Calculated properties

Q: What does DFT (LDA) give for Mg2HfZrRh4 [P4/mmm]?
A: The formation energy from the elements is -0.83 eV atom⁻¹.

Task: estimate the BLYP result for AuSbF₆ [R3̄].
Answer: formation energy from the elements -1.71 eV atom⁻¹

Q: What does PET-OMat-S (machine-learned potential) give for B₂NP [Pmn2₁]?
A: The formation energy from the elements is -0.36 eV atom⁻¹.

Q: What does DFT-PBEsol give for MgZn3S3Se [R3m]?
A: The formation energy from the elements is -0.92 eV atom⁻¹.

Task: estimate the r2SCAN+D3(BJ)-ATM result for Cd₅SSe₄ [I4̄].
Answer: formation energy from the elements -0.76 eV atom⁻¹

Q: What does DFT (LDA) give for SnGeS₄ [Cmmm]?
A: The formation energy from the elements is -0.23 eV atom⁻¹.

Task: estimate the DFT-r2SCAN result for TaTi₃CN₃ [P4mm].
Answer: formation energy from the elements -1.55 eV atom⁻¹

Q: What does DFT-r2SCAN give for Mg₂AsCl [P4/mmm]?
A: The formation energy from the elements is -1.11 eV atom⁻¹.

Task: estimate the r2SCAN+SOC result for Ba₃SrZnCd [Amm2].
Answer: formation energy from the elements -0.19 eV atom⁻¹

Q: What does PET-OMAD-S (machine-learned potential) give for Cu2GaAlS4 [I-42m]?
A: The formation energy from the elements is -0.72 eV atom⁻¹.

Task: estimate the PET-MAD-S 1.6 (machine-learned potential) result for InAlPSb [Pmc2₁].
Answer: formation energy from the elements -0.36 eV atom⁻¹

Q: What does DFT-r2SCAN give for Ni₂TaAl₃ [Cmmm]?
A: The formation energy from the elements is -0.38 eV atom⁻¹.

Q: What does DFT-HSE06 give for Ga2AlN2As [P3m1]?
A: The formation energy from the elements is -0.42 eV atom⁻¹.

Task: estimate the DFT-PBEsol result for HfZrNi4Cu6 [Immm].
Answer: formation energy from the elements -0.19 eV atom⁻¹

Task: estimate the mBEEF result for MgTi [Cmme] (remark: doubtful: it includes the strain energy of another functional's geometry).
Answer: formation energy from the elements 0.03 eV atom⁻¹

Q: What does DFT-r2SCAN give for Zn₂SiGeN₄ [Pc]?
A: The formation energy from the elements is -0.65 eV atom⁻¹.

Task: estimate the DFT-PBEsol result for Ba₆S₅Te [C2/m].
Answer: formation energy from the elements -2.07 eV atom⁻¹

Q: What does TPSS give for AuSn [Pnma] (remark: doubtful: it includes the strain energy of another functional's geometry)?
A: The formation energy from the elements is -0.18 eV atom⁻¹.
Measurements on AuSn (nickel arsenide structure, P63/mmc) find a formation enthalpy of -31 kJ/mol.

Task: estimate the revTPSS result for Hf₂ZrAl₆ [P6/mmm].
Answer: formation energy from the elements -0.38 eV atom⁻¹

Q: What does DFT-PBEsol give for BaCu₂P₄ [I4/mmm]?
A: The formation energy from the elements is -0.49 eV atom⁻¹.

Q: What does DFT-HSE06 give for KNa₄Br₅ [R3̄m]?
A: The formation energy from the elements is -1.78 eV atom⁻¹.

Q: What does DFT-r2SCAN give for Ga3BN2P2 [P-4m2]?
A: The formation energy from the elements is -0.38 eV atom⁻¹.

Q: What does DFT-PBEsol give for TiIrBi [F4̄3m]?
A: The formation energy from the elements is -0.45 eV atom⁻¹.

Task: estimate the PET-MAD-S 1.6 (machine-learned potential) result for Sc₆AgAuIn₄ [I4/mmm].
Answer: formation energy from the elements -0.54 eV atom⁻¹

Q: What does DFT-PBEsol give for HfZrGe2O8 [I-4]?
A: The formation energy from the elements is -2.66 eV atom⁻¹.

Task: estimate the DFT-HSE06 result for RbKMgCl₄ [I4mm] (remark: doubtful: it includes the strain energy of another functional's geometry).
Answer: formation energy from the elements -2.07 eV atom⁻¹

Task: estimate the DFT (LDA) result for Mg₂Sc₆N [Fm3̄m].
Answer: formation energy from the elements -0.52 eV atom⁻¹

Q: What does PET-OMat-S (machine-learned potential) give for Nb₂Co₂GaBi [I4̄2d]?
A: The formation energy from the elements is -0.17 eV atom⁻¹.

Q: What does DFT-PBEsol give for SrZnCl₄ [I4₁/a]?
A: The formation energy from the elements is -1.88 eV atom⁻¹.

Q: What does DFT-PBEsol give for SrCaPd₂Ga₂ [P3̄m1]?
A: The formation energy from the elements is -0.66 eV atom⁻¹.

Task: estimate the DFT-PBEsol result for MgBe2S3 [Cc].
Answer: formation energy from the elements -1.17 eV atom⁻¹

Q: What does DFT-HSE06 give for LuTiGa [P4/nmm]?
A: The formation energy from the elements is -0.46 eV atom⁻¹.